BaKI3 (Pnma) | PBE | volume per atom: 51.1 Å³/atom